Q: What does HSE06 hybrid DFT give for Cu7Ga in Fm-3m, #225?
A: The softest optical mode frequency at q = 0 (negative if unstable) is 100.7 cm-1.

Task: estimate the rMGGAC result for Cs2SiCl5Br in I4mm, #107.
Answer: conduction-band effective mass 0.69 m_0

Q: What does r2SCAN+D3(BJ) give for VMoSe3Te in P3m1?
A: The softest optical mode frequency at q = 0 (negative if unstable) is 25.76 cm-1.

Q: What does HSE06 hybrid DFT give for Y6AlGaSe4 in C2/m (+1% biaxial strain in the (001) plane)?
A: The atomic volume is 25 Å³/atom.

Task: estimate the AM05 result for CrPdFeNi3 in R3m (remark: not the ground state; doubtful: it includes the strain energy of another functional's geometry).
Answer: mixing enthalpy with respect to F-43m CrPdNi4 and F-43m CrPdFe4 -26.95 meV atom⁻¹

Q: What does AM05 give for YRuZnSi2 in I-4m2, #119?
A: The electronic density of states near the Fermi level (within about 0.2 eV) is 0.753 states/eV per atom.

Q: What does DFT (PBEsol) give for Sn7Ge4Si in P3m1?
A: The elastic tensor component C33 is 97.55 GPa, the elastic tensor component C44 is 24.57 GPa, the Poisson's ratio (Voigt–Reuss–Hill average) is 0.273, the Vickers hardness predicted by an empirical model is 4.051 GPa, the longitudinal sound speed in the polycrystalline material is 3.986 km s⁻¹ and the transverse acoustic velocity vT in polycrystalline form is 2.228 km s⁻¹.

Q: What does WC give for CdZn3S4 in P-4m2, #115?
A: The atomic volume is 20 Å³/atom.

Task: estimate the DFT (PBEsol) result for CsRbCd2P2 in P4mm, #99 (remark: without LO-TO splitting).
Answer: highest-frequency Γ mode without LO–TO splitting 247 cm-1

Task: estimate the DFT (PBEsol) result for ScCu2GaO4 in P-3m1, #164 (ε_biax = +0.75% in the (0001) plane).
Answer: softest optical mode frequency at q = 0 (negative if unstable) 44.01 cm-1, orientation-averaged phonon thermal conductivity at 300 K 13.55 W/(m·K), lattice thermal conductivity perpendicular to the c axis at 300 K 10.71 W/(m·K), lattice thermal conductivity in the c direction at 300 K 19.23 W/(m·K) and directionally averaged lattice thermal conductivity at 300 K without isotope scattering 13.73 W/(m·K)

Task: estimate the PBE0+SOC result for BaInSnH in P3m1, #156.
Answer: calculated band gap 1.3 eV

Task: estimate the PBE0 result for FePTe in P21/c, #14.
Answer: softest optical mode frequency at q = 0 (negative if unstable) 119.9 cm-1